Simulation summary

According to LDA, an Al3Zn2(0001) slab in #164 (slab thickness = 11.5 Å) (remark: doubtful: it includes the strain energy of another functional's geometry) has a surface formation energy of 0.78 J m⁻².
According to r²SCAN+D3(BJ), the (100) surface of TaRhSi in Pnma (9.5 Å film) has a surface formation energy of 3.66 J m⁻².
According to GGA-PBEsol, a CFFrO3Pb(11-20) slab in #187 (slab thickness = 13.5 Å) (remark: doubtful: the cells may differ in a second way, such as a distortion that only some of them made, so their differences needn't come from the stated change) has a surface formation energy of 0.22 J m⁻².
According to WC, an As2Cd(001) slab in #92 (slab thickness = 20.6 Å) (remark: doubtful: it includes the strain energy of another functional's geometry) has a surface formation energy of 0.32 J m⁻².
At the PET-OMAD-S (machine-learned potential) level, a GaInSe3(010) slab in #9 (slab thickness = 11.9 Å) shows a surface formation energy of 0.32 J m⁻².
At the r²SCAN level, a BaSn2Te3(11-20) slab in #164 (slab thickness = 9.2 Å) (remark: doubtful: it includes the strain energy of another functional's geometry) shows a surface formation energy of 0.25 J m⁻².
According to SevenNet-0 (machine-learned potential), the (110) surface of BiAsSe in Pnma (3.5 Å film) has a surface formation energy of 0.19 J m⁻².
According to GGA-PBEsol, the (110) surface of Y5Ru4Ni in P4/mmm (4.8 Å film) has a surface formation energy of 1.37 J m⁻².
At the r²SCAN level, the (100) surface of YRh2Ga2 in P4/nmm (4.2 Å film) shows a surface formation energy of 1.44 J m⁻².
According to r²SCAN, a Cr2La3N6(101) slab in #139 (slab thickness = 7.5 Å) (remark: doubtful) has a surface formation energy of 1.13 J m⁻².
According to r²SCAN, an Al2Co3Mo3(10-10) slab in #155 (slab thickness = 4.0 Å) has a surface formation energy of 2.33 J m⁻².
At the BEEF-vdW level, a Ga2LaNiRh(100) slab in #129 (slab thickness = 8.5 Å) (remark: doubtful: it includes the strain energy of another functional's geometry) shows a surface formation energy of 1.25 J m⁻².
At the PET-MAD-S 1.6 (machine-learned potential) level, an Au8Pd3(001) slab in #12 (slab thickness = 9.9 Å) shows a surface formation energy of 1.44 J m⁻².
According to r²SCAN+rVV10, an AsCaZn(010) slab in #12 (slab thickness = 6.3 Å) has a surface formation energy of 0.83 J m⁻².
According to GGA-PBEsol, a Ba2Ni2Rh(11-20) slab in #166 (slab thickness = 8.5 Å) has a surface formation energy of 0.86 J m⁻².
According to r²SCAN+D3(BJ)-ATM, the (100) surface of K2CdGeO4 in I-4 (14.7 Å film) has a surface formation energy of 0.66 J m⁻².
According to LDA, a CrRbSe2(11-20) slab in #164 (slab thickness = 7.6 Å) (remark: doubtful: it includes the strain energy of another functional's geometry) has a surface formation energy of 0.56 J m⁻².
According to vdW-DF2, a CaGe2Zn3(100) slab in #12 (slab thickness = 7.2 Å) (remark: doubtful: it includes the strain energy of another functional's geometry) has a surface formation energy of 0.86 J m⁻².
According to GGA-PBEsol, the (001) surface of Y3Au2Ge4 in C2/m (16.0 Å film) has a surface formation energy of 1.02 J m⁻².
According to GGA-PBEsol, an AlCNNb(11-20) slab in #156 (slab thickness = 8.1 Å) has a surface formation energy of 1.67 J m⁻².
According to N12-SX, the (001) surface of PtSbAs in P213 (12.4 Å film) (remark: doubtful: it includes the strain energy of another functional's geometry) has a surface formation energy of 1.08 J m⁻².
According to r²SCAN, the (11-20) surface of AgNiS2 in P63/mmc (8.3 Å film) has a surface formation energy of 0.53 J m⁻².
According to HISS, a RbSb(001) slab in #19 (slab thickness = 12.7 Å) (remark: doubtful: it includes the strain energy of another functional's geometry) has a surface formation energy of 0.15 J m⁻².
At the r²SCAN level, an InMgNi(010) slab in #62 (slab thickness = 8.6 Å) shows a surface formation energy of 1.06 J m⁻².
At the HSEsol level, a Ga2Ni8Sb(001) slab in #12 (slab thickness = 10.9 Å) (remark: doubtful: it includes the strain energy of another functional's geometry) shows a surface formation energy of 2.19 J m⁻².
According to r²SCAN, a Cu2HfP2(11-20) slab in #164 (slab thickness = 9.4 Å) has a surface formation energy of 1.29 J m⁻².
At the HSE06 level, a Mn5Ni(10-10) slab in #189 (slab thickness = 3.7 Å) (remark: doubtful: it includes the strain energy of another functional's geometry) shows a surface formation energy of 3.29 J m⁻².
According to HSE06, an Ag2F8GaNi(010) slab in #65 (slab thickness = 11.1 Å) (remark: doubtful: it includes the strain energy of another functional's geometry) has a surface formation energy of 0.12 J m⁻².
According to r²SCAN+rVV10, the (100) surface of Sr2CuCrO3S in P4/nmm (7.7 Å film) (remark: doubtful: it includes the strain energy of another functional's geometry) has a surface formation energy of 1.14 J m⁻².
According to CHGNet 0.3.0 (machine-learned potential), the (100) surface of SrCeI4 in C2/c (4.2 Å film) has a surface formation energy of 0.17 J m⁻².
At the vdW-DF-C09 level, an AuCa4Pt(101) slab in #123 (slab thickness = 12.1 Å) shows a surface formation energy of 0.76 J m⁻².
At the HSE06 level, a Pt8Sn(110) slab in #139 (slab thickness = 11.8 Å) (remark: doubtful: it includes the strain energy of another functional's geometry) shows a surface formation energy of 1.98 J m⁻².